Computed values

arsenopyrite-type FeAsTe by HSE06 => atomic volume 18 A^3/atom